Simulation summary

thermal ALD of Pt on Pt(111) from Pt(CH3)3Cp, then NH3, then H2, doses: 10 Pa for 2 s then 100 Pa for 10 s then 100 Pa for 10 s, with 5 s purges
functional: a mean-field microkinetic model on rev-vdW-DF2 (worse than guessing on published processes)
remark: this model missed its lab check; the precursor already loosens a ligand as it lands; the model has no sink for the precursor's carbon, so any that stays limits growth; no growth of Pt, with solid C favoured; that may be false, as this functional puts deposition too far uphill; a gap in growth may be false, as a full layer can jam in the model
net GPC (Pt, 200 °C): 0.0062 atoms/nm²
net GPC (Pt, 300 °C): 0.017 atoms/nm²